transition-state theory on r²SCAN+rVV10 gives the reaction Ru(chd)(CO)3 → Ru(chd)(CO)2* + CO (Ru(chd)(CO)3 = tricarbonyl(1,3-cyclohexadiene)ruthenium) on amorphous SiO2 with 4.1 OH per nm² (1.45 nm² cell, gas at 10 Pa) (remark: this method missed its lab check on sticking probabilities; a lower path may exist; one patch of a glass that a learned potential made; the slab has a lower form; with estimated vibrations) a Arrhenius activation energy of the reaction from the adsorbed state (250 °C) of 1.82 eV, a log10 of the prefactor of the reaction from the adsorbed state in s⁻¹ (250 °C) of 14.9, a log10 of the rate constant of the reaction from the adsorbed state in s⁻¹ (250 °C) of -2.6, a log10 of the reverse rate constant in s⁻¹ (250 °C) of 11.7 and a log10 of the reaction probability per collision (250 °C) of -13.5. transition-state theory on r²SCAN+rVV10 gives the reaction Hf(NMe2)4 → C8H23HfN4* + H* (by C-H scission; Hf(NMe2)4 = tetrakis(dimethylamido)hafnium) at a full inhibitor layer of butanal (bound by butanal → C4H7O* + ½ H2; 3.8 per nm²), less one molecule per cell, on clean (0001) facet of Ru (1.57 nm² supercell, gas pressure 10 Pa) (remark: not checked against measurements; with estimated vibrations) a Arrhenius activation energy of the reaction from the adsorbed state (250 °C) of 0.77 eV, a log10 of the prefactor of the reaction from the adsorbed state in s⁻¹ (250 °C) of 13.1, a log10 of the rate constant of the reaction from the adsorbed state in s⁻¹ (250 °C) of 5.7, a log10 of the reverse rate constant in s⁻¹ (250 °C) of 6.8 and a log10 of the reaction probability per collision (250 °C) of -5.9. transition-state theory on HSE06-D3(BJ)//r²SCAN+rVV10 gives the reaction [C5H7O2]* + Hf(NMe2)4 → NMe2* + [C5H7O2]Hf(NMe2)3 (Hf(NMe2)4 = tetrakis(dimethylamido)hafnium) at a full inhibitor layer of acetylacetone (enol) (bound by Hacac + NH2* → C5H7O2* + NH3; 3.4 per nm²) on amorphous Si3N4 with 4.3 NH2 and 4.3 NH per 100 Å² of surface (1.16 nm² supercell, gas pressure 10 Pa) (remark: not checked against measurements; from a constrained structure, not a true saddle; its edge-sharing tetrahedra may be unusually reactive; one patch of a glass that a learned potential made; other bonds change too; the slab has a lower form; with estimated vibrations) a Arrhenius activation energy of the reaction from the adsorbed state (250 °C) of 5.94 eV, a log10 of the rate constant of the reaction from the adsorbed state in s⁻¹ (250 °C) of -44.1 and a log10 of the reaction probability per collision (250 °C) of -59.3. transition-state theory on optB88-vdW//r²SCAN+rVV10 predicts that the reaction [C2H3O2]* + Mo(C6H6)2 → [C2H3O2]Mo(C6H6)* + C6H6 at a full inhibitor layer of acetic acid (bound by AcOH → C2H3O2* + ½ H2; 7.4 per nm²) on bare W(110) (1.48 nm² cell, gas at 10 Pa) (remark: not checked against measurements; a lower path may exist; from a constrained structure, not a true saddle; with estimated vibrations) has a Arrhenius activation energy of the reaction from the adsorbed state (250 °C) of 2.15 eV, a log10 of the rate constant of the reaction from the adsorbed state in s⁻¹ (250 °C) of -8.8 and a log10 of the reverse rate constant in s⁻¹ (250 °C) of 0.6.